Computed values

potassium rhodizonate (KC₃O₃) by DFT-HSE06 → calculated min. direct gap 1.88 eV, calculated band-gap energy (incl. SOC) 1.79 eV
CaO in Pm-3m by DFT-r2SCAN → calculated min. direct gap 3.58 eV [experimental value: CaO (NaCl structure, Fm-3m): smallest direct gap 6.88 eV (2 K, at X)]
MgPtCm2O6 in P21/c by DFT-HSE06 → calculated min. direct gap 3.82 eV, calculated band-gap energy (incl. SOC) 3.66 eV
tetragonal EuHAt in No. 129 by DFT-HSE06 → calculated min. direct gap 2.70 eV, calculated band-gap energy (incl. SOC) 2.20 eV
orthorhombic C₃H₄N₂S in No. 61 by DFT-HSE06 → calculated min. direct gap 4.27 eV, calculated band-gap energy (incl. SOC) 4.27 eV
rhombohedral aluminum chloride (AlCl₃) in No. 148 by DFT-HSE06 → calculated min. direct gap 6.94 eV, calculated band-gap energy (incl. SOC) 6.82 eV
RbC2AsO6 in C2/c by DFT-HSE06 → calculated min. direct gap 6.31 eV, calculated band-gap energy (incl. SOC) 6.19 eV
rhombohedral KCeON in No. 160 by DFT-HSE06 → calculated min. direct gap 3.23 eV, calculated band-gap energy (incl. SOC) 3.09 eV, calculated minimum direct band gap with spin-orbit coupling 3.09 eV